Simulation summary

When As2CoMn (Pmn2_1, no. 31) is calculated with PBE, the net moment is 0.31 μB/atom. We ran r²SCAN on Fe4Mn2CoPt (P4/mmm) and found that its net moment is 2.60 μB/atom. We ran HSE06 on the (001) surface plane of monoclinic Co3Se4 (15.8-Å-thick slab) and found that its net moment is 0.38 μB/atom. When a (110) film of Fe3Ni2 (about 8 Å thick ({321} on the underlying cubic axes), with Mn for the outermost Fe) is calculated with LDA, the net moment is 1.89 μB/atom. We ran PBEsol on Fe2Mn (I4/mmm, no. 139) (remark: doubtful) and found that its net moment is 0.69 μB/atom. When the (110) surface plane of Heusler Co2MnSi (Fm-3m, no. 225) (7.9-Å-thick slab) is calculated with vdW-DF2, the net moment is 1.13 μB/atom. When Ni (Im-3m) is calculated with LDA, the net moment is 0.32 μB/atom. In experiments on Ni (bcc, Im-3m), the saturation moment per atom is 0.52 μB (film, grown on GaAs(100), thickness up to 3.5 nm). When Fe4SeTe3 (Fmm2) is calculated with LDA, the net moment is 0.92 μB/atom.